Simulation summary

| compound | case | theory | remark | thermodynamic energy threshold E_thr at 0 K [eV] |
|---|---|---|---|---|
| the gas-phase dissociative electron attachment e⁻ + Y(OEt)3 → Y(OEt)2 + OEt⁻ | - | ωB97M-V//ωB97X-D3(BJ) | not checked against measurements | 3.18 |
| gas-phase dissociative ionization e⁻ + BCpMe2 → BMe2⁺ + Cp + 2 e⁻ | - | ωB97M-V//ωB97X-D3(BJ) | not checked against measurements | 9.55 |
| gas-phase dissociative electron attachment e⁻ + Co(CO)(NO)(NMe3) → Co(CO)(NO)⁻ + NMe3 | - | PBE0-D3(BJ)//ωB97X-D3(BJ) | not checked against measurements | -0.28 |
| gas-phase dissociative ionization e⁻ + CoCp(CO)(SMe2) → Co(CO)(SMe2)⁺ + Cp + 2 e⁻ | - | ωB97M-V//ωB97X-D3(BJ) | not checked against measurements; a ground state's spin is unsure | 8.68 |
| gas-phase dissociative electron attachment e⁻ + Hf(NMe2)3(OSiH3) → Hf(NMe2)3⁻ + SiH3O | - | ωB97M-V//ωB97X-D3(BJ) | not checked against measurements | 6.10 |
| neutral loss of PH3 on electron ionization of gaseous GeF4(PH3) (products: GeF4⁺ + PH3 + 2 e⁻) | - | CCSD(T)//ωB97X-D3(BJ) | not checked against measurements | 15.08 |
| gas-phase ion-pair formation e⁻ + HNsBu2 → NsBu2⁺ (rearranged) + H⁻ + e⁻ | parent molecule: di-sec-butylamine | CCSD(T)//ωB97X-D3(BJ) | not checked against measurements | 7.79 |
| gas-phase ion-pair formation e⁻ + AuMe(PF3) → Au(PF3)⁺ + CH3⁻ + e⁻ | - | CCSD(T)//ωB97X-D3(BJ) | not checked against measurements | 10.50 |
| gas-phase dissociative ionization e⁻ + RuH(iPr-amd)(CO)2 → Ru(iPr-amd)(CO)2⁺ + H + 2 e⁻ | iPr-amd: N,N'-diisopropylacetamidinato | r2SCAN-D4//ωB97X-D3(BJ) | not checked against measurements; a ground state's spin is unsure | 9.76 |
| e⁻ + SiCl3(hmds) → SiCl3⁻ + hmds (gas-phase DEA) | hmds: bis(trimethylsilyl)amido | ωB97M-V//ωB97X-D3(BJ) | not checked against measurements | 1.89 |
| gas-phase dissociative ionization e⁻ + VCl3(NEt2) → VCl2(NEt2) + Cl⁺ + 2 e⁻ | - | PBE0-D3(BJ)//ωB97X-D3(BJ) | not checked against measurements; a structure keeps a stray imaginary mode | 16.29 |
| the gas-phase dissociative electron attachment e⁻ + Hf(NHMe)(NMe2)3 → Hf(NHMe)(NMe2)2 + NMe2⁻ | - | r2SCAN-D4//ωB97X-D3(BJ) | not checked against measurements | 3.40 |